Task: estimate the r²SCAN result for Ho2Ni2Cu intermetallic (Immm) (remark: 4f levels left out).
Answer: theoretical band gap 0.0 eV